HSE06 + SOC run on scheelite-type SrZnF4, conduction electrons finished: thermopower at 900 K for a doping level of 1e+18 cm⁻³ = -560 μV K⁻¹, thermopower at 900 K for a doping level of 1e+19 cm⁻³ = -363 μV K⁻¹, thermopower at 900 K for a doping level of 1e+20 cm⁻³ = -177 μV K⁻¹
HSE06 + SOC run on monoclinic As2Se3, conduction electrons finished: thermopower at 900 K for a doping level of 1e+18 cm⁻³ = -724 μV K⁻¹, thermopower at 900 K for a doping level of 1e+19 cm⁻³ = -526 μV K⁻¹, thermopower at 900 K for a doping level of 1e+20 cm⁻³ = -327 μV K⁻¹, thermopower at 900 K for a doping level of 1e+21 cm⁻³ = -133 μV K⁻¹